Computed values

| compound | system | method | remark | result |
|---|---|---|---|---|
| rearranged bare monoclinic ZrO2(001) after adsorption of 8.4 HCl/nm² | reaction HCl(g) → HCl(surface, split or whole), A = 1.07 nm² per surface cell | HSE06//r2SCAN+rVV10 | not checked against measurements; a rebuilt layer, which a real surface needn't reach | average reaction energy from zero to this coverage -1.16 eV; mean ΔE_rxn from 5.6 nm⁻² up to this coverage -0.72 eV |
| Pt(111)/wz-Al0.67Sc0.33N(0001)/Pt(111) heterostructure under short-circuit conditions | 8 cation planes thick, ordered alloy with zigzag chains of the rarer cation, fcc Pt strained to fit the film, abrupt single-domain model, with Nb in place of the metal of the electrode's first plane at its top interface | PBEsol with a finer k-mesh on r2SCAN+rVV10 geometries | not checked against measurements; an electrode reconstructed | energy per unit area for upward polarization relative to downward 2.65 J/m² |
| adsorbate-free Cu(100) | C atom (bonded to 3 H and C) of intact adsorbed acetic acid, coverage 0.99 × 10¹⁴ cm⁻² | PBEsol ΔSCF on r2SCAN+rVV10 geometries | the hole is probably overscreened in this small cell; a charge-transfer final state, so the main line may lie higher | binding energy of the C 1s photoemission line (zero at the Fermi level, calibrated using one measured line) 286.20 eV |
| gaseous Fe(iPr-amd)2 | name: bis(N,N'-diisopropylacetamidinato)iron | PBE0-D3(BJ)//ωB97X-D3(BJ) | not checked against measurements; more diffuse functions might bind the anion more; the ion is at best metastable | EA_adiab -0.34 eV; vertical electron detachment energy of the anion -0.02 eV |
| TS for the homogeneous vapor-phase exchange of ligands that converts WO(CH3)Cl3 and Al(CH3)3 into WO(CH3)2Cl2 and Al(CH3)2Cl | singlet pathway, elementary step 2 of 2 | ωB97X-D3(BJ) | - | Al–Cl separation for the bond created by the reaction 2.17 Å; Mayer bond order of the Al–Cl bond formed in the reaction 0.90 |
| a-In–Ga–Zn–O with cation ratio In:Ga:Zn = 3:1:1 | In atom (with a share of the trapped electrons; neighbours O at 2.01, 2.15, 2.17 and 2.36 Å; nearest metal Ga at 2.63 Å; 1.63 Å from the defect) at an O vacancy with one H 4.0 Å away (charge -1; as H on metal; the missing O was bonded to 2 In and 2 Zn; the metals nearest to the vacant site are Ga at 1.6 Å, In at 1.6 Å, Zn at 2.1 Å, Ga at 3.2 Å and Zn at 3.4 Å) | HSE06 on r2SCAN geometries | such values missed their lab check, which had only other elements; a learned potential made the glass; it may ionize in a larger cell; metals trap two of the electrons, and in HSE06 such forms are almost never as stable as charge +1 | ¹¹⁵In quadrupolar coupling constant C_Q 216 MHz; EFG asymmetry parameter η 0.57 |
| amorphous In-Ga-Zn oxide (In:Ga:Zn = 5:1:6) | In atom (bonded to 5 O; 3.96 Å from the defect) at interstitial H (charge +1; as a hydroxyl; nearest metals Zn at 2.5 Å, Zn at 2.5 Å, Zn at 2.5 Å, Zn at 2.6 Å and Zn at 2.8 Å) | HSE06 on r2SCAN geometries | such values missed their lab check, which had only other elements; a learned potential made the glass; includes a lasting rearrangement of the glass; the sign means little, as η is near 1 | ¹¹⁵In quadrupolar coupling constant C_Q -177 MHz |
| monoclinic hafnium(IV) oxide | complex of a Cu interstitial defect and a La atom occupying a Hf lattice site, charge -1, spin 1/2, about C1 symmetry, nucleus: Hf with 7 O at 2.10 to 2.26 Å and 1 Cu at 2.69 Å, 2.69 Å from the atom with the most spin | HSE06 | this charge is never the stable one | integrated spin magnetization in the atom's Voronoi volume 0.107 electrons; s-orbital spin population in the atom's PAW sphere 0.001 electrons; p contribution to the site's PAW-sphere spin magnetisation 0.002 electrons; atomic d spin population ρd (PAW sphere) 0.091 electrons |